{"formula": "RhAgCu₄", "sg": "P4/mmm, No. 123", "xc": "r²SCAN", "enthalpy of formation [eV/atom]": 0.1}
{"formula": "Sn₂SiGe₂", "sg": "Imm2, No. 44", "xc": "PBEsol", "enthalpy of formation [eV/atom]": 0.1}
{"formula": "Sr₃ZnAl₃Si₂", "sg": "P6̄2m, No. 189", "xc": "r²SCAN", "cell volume per atom [Å³/atom]": 23}
{"formula": "Hg₂Zn₂Se₃Te", "sg": "Cm, No. 8", "xc": "HSE06", "calculated band gap Eg [eV]": 0.7}
{"formula": "Hf2Si", "sg": "P63/mmc", "xc": "r²SCAN", "remark": "doubtful", "ħω_p,c [eV]": 2.795}
{"formula": "Hf₂TiNbN₄", "sg": "P3m1, No. 156", "xc": "AM05", "remark": "doubtful: it includes the strain energy of another functional's geometry", "enthalpy of formation [eV/atom]": -1.6}
{"formula": "Ir₄Pt₂NiRhAl₄", "sg": "I4mm, No. 107", "xc": "HSE06", "enthalpy of formation [eV/atom]": -0.7}
{"formula": "Rb2SrCd2S4", "sg": "C2/m", "case": "-2% biaxial strain in the (001) plane", "xc": "r²SCAN", "distance from rubidium to the furthest atom in its first coordination sphere [angstrom]": 4.181, "strain perpendicular to the (001) plane [%]": 1.111}
{"formula": "Na₅LiO₆", "sg": "Cm, No. 8", "xc": "r²SCAN", "average high-frequency dielectric constant": 2.357, "n∞ (orientational average)": 1.535}
{"formula": "Y₂CoPdC", "sg": "P4/mmm, No. 123", "xc": "PET-OMat-S (machine-learned potential)", "enthalpy of formation [eV/atom]": -0.6}
{"formula": "Nb₃Au₂", "sg": "I4/mmm, No. 139", "xc": "PBEsol", "remark": "without LO-TO splitting", "highest-frequency Γ mode without LO–TO splitting [cm-1]": 248}
{"formula": "VPd", "sg": "P2/m", "xc": "LDA", "cell volume per atom [Å³/atom]": 13}
{"formula": "BaSr₂Cu₃O₆", "sg": "C2/m, No. 12", "xc": "TM", "remark": "doubtful: it includes the strain energy of another functional's geometry", "E_mix (ref. SrCuO₂ and BaCuO₂, both P4/mmm) [meV per atom]": 12.52}
{"formula": "Rb₂SiH₆", "sg": "Fm3̄m, No. 225", "xc": "rSCAN", "effective mass of electrons [m_e]": 0.44}
{"formula": "CdZn₃Se₄", "sg": "P4̄3m, No. 215", "xc": "r²SCAN", "mass density [g/cm^3]": 5.361, "mean NN distance [angstrom]": 2.487, "lattice parameter a [angstrom]": 5.783, "mean distance d_avg of the 4 nearest atoms from the Cd site [angstrom]": 2.621}
{"formula": "Nb₄S₅Se₃", "sg": "P3m1, No. 156", "xc": "rVV10+SOC", "D(E) averaged from about 0.4 eV below to about 0.4 eV above EF [states/eV per atom]": 0.740}
{"formula": "SnBr2", "sg": "C2/m", "case": "on the lattice of SnCl2", "xc": "rVV10", "lowest optical phonon frequency at Γ (imaginary shown as negative) [cm-1]": 38.26}
{"formula": "CoAlSi", "sg": "P2₁/m, No. 11", "xc": "PBEsol", "D(E) averaged from about 0.2 eV below to about 0.2 eV above EF [states/eV per atom]": 0.481}
{"formula": "In₅AlAs₂Sb₄", "sg": "P3m1, No. 156", "xc": "r²SCAN", "enthalpy of formation [eV/atom]": -0.3}
{"formula": "WAg", "sg": "P4/nmm, No. 129", "xc": "r²SCAN", "enthalpy of formation [eV/atom]": 0.5}
{"formula": "TiTaGe", "sg": "I4/mmm, No. 139", "xc": "HSE06", "enthalpy of formation [eV/atom]": -0.5}
{"formula": "LaOH", "sg": "R-3m", "case": "on the lattice of AcOH", "xc": "PBEsol", "lowest optical phonon frequency at Γ (imaginary shown as negative) [cm-1]": 88.22, "average high-frequency dielectric constant": 4.639, "n∞ (orientational average)": 2.154, "Δn (ne − no)": -0.001}
{"formula": "MgY₃Ga₂", "sg": "P4/mmm, No. 123", "xc": "MS-B86bl", "calculated band gap Eg [eV]": 0.0}
{"formula": "Sr₃OS₂", "sg": "P3̄m1, No. 164", "xc": "PBEsol", "cell volume per atom [Å³/atom]": 23}
{"formula": "Ba₂Cu₂HfS₅", "sg": "C2/m, No. 12", "xc": "PBEsol", "Voigt–Reuss–Hill shear modulus [GPa]": 34.67, "Young's modulus (Voigt–Reuss–Hill average) [GPa]": 87.82, "Voigt-Reuss-Hill Poisson ratio ν_VRH": 0.266, "polycrystalline longitudinal sound velocity [km/s]": 4.336, "speed of sound (shear waves, polycrystal) [km/s]": 2.447, "θD from the mean sound velocity [K]": 292.6}
{"formula": "MgLaCu₂", "sg": "R3̄m, No. 166", "xc": "PBEsol", "bulk resistivity at room temperature [micro-ohm cm]": 24}
{"formula": "YPd₄Ag", "sg": "F4̄3m, No. 216", "xc": "PBEsol", "bulk elastic modulus [GPa]": 149}
{"formula": "CuSnBiTe", "sg": "R3m, No. 160", "xc": "HSE06", "enthalpy of formation [eV/atom]": -0.1}
{"formula": "LaAuSO₂", "sg": "P2₁, No. 4", "case": "(001) in-plane biaxial strain of -3.6%, no out-of-plane cell relaxation", "xc": "PBEsol", "ΔE vs. the undeformed cell [meV per atom]": 18.72, "mean in-plane normal stress in the tension-positive convention [GPa]": -4.511}
{"formula": "B2 CoGa", "sg": "Pm-3m", "xc": "PET-OMat-S (machine-learned potential)", "remark": "without LO-TO splitting", "highest-frequency Γ mode without LO–TO splitting [cm-1]": 227}
{"formula": "La₂ZrN₃", "sg": "P3̄m1, No. 164", "xc": "HSE06", "calculated band gap Eg [eV]": 0.0}
{"formula": "NiNbTe", "sg": "P3m1", "xc": "BEEF-vdW", "C13 [GPa]": 89.76, "C33 [GPa]": 92.55, "C44 [GPa]": 33.59, "Voigt-Reuss-Hill Poisson ratio ν_VRH": 0.372, "polycrystalline longitudinal sound velocity [km/s]": 4.097, "speed of sound (shear waves, polycrystal) [km/s]": 1.849}